second transition structure along the aqueous reaction pathway for F⁻-mediated Si–O scission in SiO2 modeled as a Si(OSiH3)F2-OSiH3 cluster, 4 further explicit waters, etchant at 1 mol/L, associative path; at this point: Si-O forms / ωB97M-V/SMD//B3LYP-D4 / Si-O Wiberg bond order (bond to the leaving group) 0.61 / intrinsic atomic orbital charge on the central Si 1.97 e / intrinsic atomic orbital charge on the leaving O -1.00 e / Si-O Wiberg bond order (forming bond) 0.07
the second transition state in the aqueous cleavage of the Si-O bond of Si(OSi(OH)3)F2-OSi(OH)3 (a cluster model of SiO2) by HF2⁻, 3 further explicit waters, etchant at 1 mol/L, associative path; at this point: Si-F forms and H transfer / ωB97M-V/SMD//B3LYP-D4 / Si-O Wiberg bond order (bond to the leaving group) 0.62 / intrinsic atomic orbital charge on the central Si 1.96 e / intrinsic atomic orbital charge on the leaving O -1.04 e / Si-F Wiberg bond order (forming bond) 0.21
intermediate in the aqueous cleavage of the Si-O bond of Si(OH)2-O in the ring Si(OH)2O(SiH2O)4 (a cluster model of SiO2) by H2F3⁻, 3 further explicit waters, etchant at 1 mol/L, associative path; at this point: adduct / ωB97M-V/SMD//B3LYP-D4 / Si-O Wiberg bond order (bond to the leaving group) 0.58 / intrinsic atomic orbital charge on the central Si 1.89 e / intrinsic atomic orbital charge on the leaving O -1.03 e / Si-F Wiberg bond order (new bond) 0.41
the third transition state in the aqueous cleavage of the Si-O bond of SiF3-OSi(NH2)3 (a cluster model of silicon oxynitride) by H3PO4, 3 further explicit waters, etchant at 1 mol/L, associative path; at this point: 2 H transfers / ωB97M-V/SMD//B3LYP-D4 / Si-O Wiberg bond order (bond to the leaving group) 0.51 / intrinsic atomic orbital charge on the central Si 1.92 e / intrinsic atomic orbital charge on the leaving O -0.99 e
transition state in the aqueous cleavage of the Si-O bond of Si(CH3)2-O in the ring Si(CH3)2O(SiH2O)3 (a cluster model of a low-k organosilicate) by water (helped by H3PO4), 3 further explicit waters, etchant at 1 mol/L, direct path with no adduct; at this point: Si-O forms, Si-O breaks and 2 H transfers / ωB97M-V/SMD//B3LYP-D4 / Si-O Wiberg bond order (bond to the leaving group) 0.39 / intrinsic atomic orbital charge on the central Si 1.63 e / intrinsic atomic orbital charge on the leaving O -0.89 e / Si-O Wiberg bond order (forming bond) 0.38
the second intermediate in the aqueous cleavage of the Si-O bond of SiF3-OSi(OH)3 (a cluster model of SiO2) by acid hydrolysis with H3O⁺, 2 further explicit waters, etchant at 1 mol/L, associative path; at this point: adduct / ωB97M-V/SMD//B3LYP-D4 / Si-O Wiberg bond order (bond to the leaving group) 0.60 / intrinsic atomic orbital charge on the central Si 1.98 e / intrinsic atomic orbital charge on the leaving O -1.04 e
second saddle point on the path by which water, aided by NH3, cleaves the Si–O bond of the SiO2 model compound Si(OSiH3)(OH)F-OSiH3 in aqueous solution, 3 further explicit waters, etchant at 1 mol/L, associative path; at this point: Si-O breaks / ωB97M-V/SMD//B3LYP-D4 / Si-O Wiberg bond order (bond to the leaving group) 0.21 / intrinsic atomic orbital charge on the central Si 1.94 e / intrinsic atomic orbital charge on the leaving O -1.03 e
fourth intermediate in the aqueous cleavage of the Si-O bond of Si(OSiH3)2F-OSiH3 (a cluster model of SiO2) by water (helped by F⁻), 3 further explicit waters, etchant at 1 mol/L, associative path; at this point: adduct / ωB97M-V/SMD//B3LYP-D4 / Si-O Wiberg bond order (bond to the leaving group) 0.39 / intrinsic atomic orbital charge on the central Si 1.90 e / intrinsic atomic orbital charge on the leaving O -0.87 e